{"formula": "bare W(110)", "case": "reaction Mo(PhEt)2 → C16H19Mo* + H* (by C-H scission; Mo(PhEt)2 = bis(ethylbenzene)molybdenum) at a full inhibitor layer of bis(dimethylamino)dimethylsilane (bound by SiMe2(NMe2)2 → SiC4H12N* + C2H6N*; 1.3 per nm²), less one molecule per cell,, 1.48 nm² cell", "xc": "optB88-vdW//r²SCAN+rVV10", "remark": "not checked against measurements; crowded by its periodic images", "activation barrier (from the adsorbed state) [eV]": 0.87}
{"formula": "α-cristobalite SiO₂(101) with 4.9 Q3 silanols per nm²", "case": "etch step (*NH)2(*O)SiF + H2O(g) → (*NH)(*O)SiF(OH) + *NH2 (H2O breaking the Si-N back bond; NH in place of two of the site's O neighbours), 1.63 nm² cell", "xc": "r²SCAN+rVV10", "remark": "not checked against measurements", "adsorption energy before reaction (negative if bound) [eV]": -0.66, "reaction energy (from the separated reactants to the product) [eV]": -0.14}
{"formula": "Mo2N", "sg": "I41/amd", "case": "interstitial Ti", "xc": "RPBE on r²SCAN geometries", "remark": "not checked against measurements; the host's order may not be its lowest; the perfect host can distort, which makes this less sure; the ideal crystal is unstable in this method; a lower, rearranged form of the interstitial may be missing", "solution energy (against bulk Ti) [eV]": 4.32}
{"formula": "RP-structured Sr₂ZrO₄", "case": "(001) film at -2% biaxial strain, space group Pbca", "xc": "r²SCAN+rVV10", "remark": "not checked against measurements", "mean bond length of Sr [Å]": 2.594, "shortest bond of Sr [Å]": 2.439, "effective coordination number of Sr": 6, "largest displacement of Sr from its ideal site [Å]": 0.18, "mean bond length of Zr [Å]": 2.087, "shortest bond of Zr [Å]": 2.072}
{"formula": "amorphous oxide with a metal composition of In:Ga:Zn = 1:3:2", "case": "O atom (neighbours Ga at 1.85 Å (which has 4 O), Ga at 1.88 Å (4 O), In at 2.12 Å (5 O); 3.12 Å from the defect) at an O vacancy (charge +2; the missing O was bonded to 1 In and 2 Ga; nearest metals Ga at 2.2 Å, In at 2.6 Å, Ga at 3.0 Å, Zn at 3.4 Å and In at 3.5 Å)", "xc": "HSE06 on r²SCAN geometries", "remark": "such values missed their lab check; a learned potential made the glass; includes a lasting rearrangement of the glass", "quadrupole coupling C_Q of ¹⁷O [MHz]": 4.19, "field-gradient asymmetry η": 0.18}
{"formula": "cleavage of the NbO₂–Br bond in gas-phase NbO₂Br", "xc": "CCSD(T)//ωB97X-D3(BJ)", "remark": "not checked against measurements; some of this molecule's thresholds have a large triples correction", "bond dissociation energy at 0 K [eV]": 4.04}
{"formula": "SiMe3Cl adsorbed on hydroxylated α-Al2O3(0001), with 15.3 bridging OH per nm²", "case": "coverage 0.73 per nm², intact", "xc": "RPBE-D3//r²SCAN+rVV10", "remark": "not checked against measurements", "adsorption energy (negative if bound) [eV]": -0.59}
{"formula": "V_O near the Al₂O₃/4H-SiC(0001) interface", "case": "3.1 Å into the amorphous Al2O3 from interface 2, the C face, (000-1), of 4H-SiC against Al2O3, at a site bonded to 3 Al", "xc": "HSE06", "remark": "one site in one model; a lower structure may be missing; this method missed its lab check", "transition level above valence band of 4H-SiC (+2/+1) [eV]": 1.03, "transition level below conduction band of 4H-SiC (+2/+1) [eV]": 2.11, "transition level above valence band of amorphous Al2O3 (+2/+1) [eV]": 3.19, "transition level below conduction band of amorphous Al2O3 (+2/+1) [eV]": 2.25}
{"formula": "AlN", "case": "substitutional C impurity at the N site, charge +2, spin 1/2, about Cs symmetry, nucleus: Al with 4 N at 1.88 to 1.91 Å, 4.96 Å from the atom with the most spin, mean of 2 alike", "xc": "PBEsol on HSE06 geometries", "remark": "this charge is never the stable one; the ground state is unsure", "quadrupole coupling eQVzz/h of ²⁷Al [MHz]": -2.25, "net spin on the atom (in its Voronoi cell) [electrons]": 0.005}
{"formula": "amorphous organosilicate dielectric (SiCOH) averaging 0.33 methyl groups per silicon atom (simulated as Si₃₀C₁₀O₅₅H₃₀)", "case": "reaction Si-O + H2 → Si-H + H-O of one molecule with one Si-O bond, at one 1.61 Å bond picked as typical, with the attacked Si bonded to 4 O, and the leaving O to 2 Si at an angle of 132° to the bond", "xc": "r²SCAN+rVV10", "remark": "this method missed its lab check on reaction energies; the glass is a bond-switching model", "reaction energy (from the free gas and the empty glass, negative if favourable) [eV]": 1.57}
{"formula": "gaseous SnH3(NHMe)", "case": "name: trihydrido(methylamido)tin", "xc": "B2GP-PLYP-D3(BJ)//ωB97X-D3(BJ)", "remark": "not checked against measurements; the ion is at best metastable", "adiabatic electron affinity [eV]": -0.35, "anion vertical detachment energy [eV]": 0.99}
{"formula": "excess Ga atom dissolved in fluorosilicate glass (SiOF) at 7% F", "case": "mean over cells' lowest sites", "xc": "PBEsol on r²SCAN geometries", "remark": "not checked against measurements; the glass is a bond-switching model", "transition level above valence band (+1/0) [eV]": 4.77}
{"formula": "the reaction Rh(acac)3* → Rh(CH3C(O)CHC(CH2)O)(acac)2* + H* on Rh(111) precovered with 23.5 B per nm²", "case": "1.57 nm² cell, acac: acetylacetonate", "xc": "rev-vdW-DF2", "remark": "the layer has a lower arrangement that the search missed; the surface itself rearranges; the search may have missed a lower arrangement of the layer", "C-H distance in the transition state (breaking bond) [Å]": 1.64, "magnitude of the transition state's imaginary frequency (rigid slab) [cm-1]": 719, "net Bader charge on the adsorbate in the transition state [e]": -0.55, "zero-point correction to the forward barrier [eV]": -0.18}
{"formula": "NH₃ on wurtzite ZnO(0001) hydroxylated with 5.6 bridging OH per square nanometre", "case": "coverage 0.92 per nm², intact", "xc": "HSE06-D3//r²SCAN+rVV10", "remark": "not checked against measurements; the slab has an unscreened polarization field; a bond of the surface opens", "adsorption energy (negative if bound) [eV]": -1.22}
{"formula": "amorphous oxide with a metal composition of In:Ga:Zn = 1:2:1", "case": "O atom (bonded to 1 In, 1 Ga and 2 Zn; 2.23 Å from the defect) at an O vacancy holding two H (charge 0; as two H on metals; the missing O was bonded to 1 Ga and 3 Zn; nearest metals Zn at 1.7 Å, Zn at 1.9 Å, Zn at 1.9 Å, Ga at 2.4 Å and In at 3.5 Å)", "xc": "LAK on r²SCAN geometries", "remark": "such values missed their lab check; a learned potential made the glass; includes a lasting rearrangement of the glass", "quadrupole coupling C_Q of ¹⁷O [MHz]": 3.74}
{"formula": "the gas-phase ion-pair formation e⁻ + GeEt2 → GeEt⁺ + C2H5⁻ + e⁻", "xc": "ωB97M-V//ωB97X-D3(BJ)", "remark": "not checked against measurements", "thermochemical threshold energy at 0 K [eV]": 9.53}
{"formula": "*CH₃CH(CH₂)NC(CH₂)N → *CH₃C(CH₂)NC(CH₂)N + *H on the Ni/Si-terminated NiSi(111) facet", "xc": "optB88-vdW//rev-vdW-DF2", "remark": "not checked against measurements", "reaction energy (each species adsorbed separately) [eV]": 0.03}
{"formula": "CH₃C(CH₃)O adsorbed on the N/Ti termination of TiN(100)", "xc": "detailed balance with unit sticking on rev-vdW-DF2", "remark": "this method missed its lab check on binding energies", "log10 of the desorption rate constant in s⁻¹ (200 °C)": 8.7, "log10 of the desorption rate constant in s⁻¹ (300 °C)": 10.4, "log10 of the desorption rate constant in s⁻¹ (400 °C)": 11.5}
{"formula": "atomic H adsorbed on Ir(111) precovered with 1.9 (MeCp) per nm²", "case": "1.61 nm² cell", "xc": "rev-vdW-DF2", "shortest bond from adsorbate H to surface Ir [Å]": 1.60}
{"formula": "a shorted capacitor of polar (Pca21) Hf0.5Zr0.5O2 (111) between Mo(111) electrodes", "case": "6 cation planes thick, ordered alloy, bcc Mo strained to fit the film, abrupt single-domain model, polarization counted from cubic fluorite, planes counted from the interface that the polarization points away from", "xc": "r²SCAN+rVV10", "remark": "not checked against measurements; the electrode is strained by up to 7.2%", "out-of-plane polar cation-anion offset in cation plane 1 [Å]": 0.18, "out-of-plane polar cation-anion offset in cation plane 2 [Å]": 0.19, "out-of-plane polar cation-anion offset in cation plane 3 [Å]": 0.19, "out-of-plane polar cation-anion offset in cation plane 4 [Å]": 0.19, "out-of-plane polar cation-anion offset in cation plane 5 [Å]": 0.19, "out-of-plane polar cation-anion offset in cation plane 6 [Å]": 0.25}
{"formula": "SiMe2(NMe2)2 adsorbed on bare Mo(110)", "case": "coverage 0.89 per nm², intact", "xc": "rev-vdW-DF2", "remark": "the same calculation in r2SCAN+rVV10 missed its lab check; at best metastable, as a reacted form is lower in r2SCAN+rVV10", "adsorption energy (negative if bound) [eV]": -1.55}
{"formula": "Pca2_1 ZrO₂:Si (6.25% of cation sites) with the dopants placed in successive adjacent cation planes perpendicular to the polar phase's c axis", "case": "stress-free, Zr30Si2O64 cell, uniform polarization reversal with the polar and spacer layers swapping roles", "xc": "r²SCAN+rVV10", "volume per cation site (at the transition state) [Å³]": 33.80, "calculated band gap (at the transition state) [eV]": 4.4}
{"formula": "clean Ru(0001)", "case": "reaction [C4H9S]* + Ru(C6H6)(chd) → [C4H9S]Ru(C6H6)* + chd (Ru(C6H6)(chd) = (benzene)(1,3-cyclohexadiene)ruthenium) at a full inhibitor layer of butanethiol (bound by BuSH → C4H9S* + ½ H2; 5.7 per nm²), 1.57 nm² cell, gas at 10 Pa", "xc": "transition-state theory on rev-vdW-DF2//r²SCAN+rVV10", "remark": "not checked against measurements; from a constrained structure, not a true saddle; with estimated vibrations", "Arrhenius activation energy of the reaction from the adsorbed state (250 °C) [eV]": 7.10, "log10 of the rate constant of the reaction from the adsorbed state in s⁻¹ (250 °C)": -55.5, "log10 of the reaction probability per collision (250 °C)": -69.8}
{"formula": "gas-phase DEA reaction ScF₃ + e⁻ → ScF₂ + F⁻", "xc": "r²SCAN-D4//ωB97X-D3(BJ)", "remark": "not checked against measurements", "thermochemical threshold energy at 0 K [eV]": 3.49}
{"formula": "aqueous complex formation ([Zn(H₂O)₆]^2+ + CHN₄^- = [Zn(CHN₄)(H₂O)₅]^+ + H₂O)", "case": "ligand, in any protonation state: tetrazolate", "xc": "ωB97M-V/SMD//B3LYP-D4 with no outer waters", "remark": "this method missed its lab check; the method's mean absolute error on like measurements is 8.1 log units", "log10 of the binding constant at 25 °C": 4.9, "standard Gibbs energy of reaction at 25 °C [kJ/mol]": -27.8}
{"formula": "Hf(NMe2)4 adsorbed on bare amorphous InGaZnO4", "case": "coverage 0.86 per nm², intact", "xc": "r²SCAN+rVV10", "remark": "partly dissociated, with a bond stretched by over 18%; one small patch, and a learned potential made the glass", "largest change in C-H bond length on adsorption [Å]": -0.012}
{"formula": "otherwise H-terminated Si(001)-2×1", "case": "band of the bend of SiH bonded to B and two Si (mixed with the rock of BH2 bonded to Ge and Si; one mode per cell) at the reacting site after the step BH3(g) → BH2* + H* (at the two atoms of one dimer (bare Si and bare Ge)), 2.4 nm² cell", "xc": "r²SCAN+rVV10", "remark": "the product may have lower forms", "share of the named motion in the band [%]": 68}
{"formula": "diamond (C)", "case": "As interstitial defect, charge +2, 1 unpaired electron", "xc": "r²SCAN", "on-site force constant of As (softest direction) [eV/Å²]": 44.1, "on-site force constant of As (intermediate direction) [eV/Å²]": 53.1, "on-site force constant of As (stiffest direction) [eV/Å²]": 55.7}
{"formula": "amorphous In-Ga oxide (In:Ga = 2:1)", "case": "In atom (bonded to 7 O; 2.70 Å from the defect) at interstitial H (charge +1; as a hydroxyl; nearest metals In at 2.4 Å, In at 2.6 Å, In at 2.7 Å, In at 2.7 Å and Ga at 2.9 Å)", "xc": "r²SCAN", "remark": "not checked against measurements; a learned potential made the glass; without the cell's charged background, about 0.2 eV higher per unit of positive charge; with the core hole its sign may differ", "initial-state In 1s binding-energy shift (relative to its element's mean in the defect-free film) [eV]": -0.18, "initial-state In 1s binding-energy shift (relative to the same atom without the defect) [eV]": 0.14}
{"formula": "gas-phase dissociation AlMe3(NCMe)⁻ → AlMe3⁻ + MeCN", "case": "NCMe: acetonitrile", "xc": "ωB97M-V//ωB97X-D3(BJ)", "remark": "not checked against measurements", "dissociation energy at 0 K [eV]": 1.33}
{"formula": "P42/nmc tetragonal Hf₀.₅Zr₀.₅O₂, Al on 6.25% of cation sites, compensating O vacancies on 1.56% of O sites", "case": "clamped to the polar phase's (111) plane at +1% biaxial strain, in its own lowest orientation, one quasi-random Hf15Zr15Al2O63 cell", "xc": "r²SCAN+rVV10", "remark": "the tetragonal cell is distorted, and is tetragonal only on average", "mean Bader charge of Al [e]": 2.59, "mean Bader charge of Hf [e]": 2.72, "mean Bader charge of Zr [e]": 2.70, "mean Bader charge of O [e]": -1.37}
{"formula": "amorphous oxide with a metal composition of In:Ga:Zn = 2:1:3", "case": "O atom (bonded to 1 In and 3 Zn; 3.58 Å from the defect) at interstitial H (charge -1; as a hydroxyl; nearest metals Ga at 2.4 Å, Zn at 2.5 Å, Zn at 2.5 Å, In at 2.5 Å and Zn at 2.6 Å)", "xc": "r²SCAN", "remark": "such values missed their lab check; a learned potential made the glass; it may ionize in a larger cell; metals trap two of the electrons, and in HSE06 such forms are almost never as stable as charge +1; includes a lasting rearrangement of the glass", "quadrupole coupling C_Q of ¹⁷O [MHz]": -2.36, "field-gradient asymmetry η": 0.82}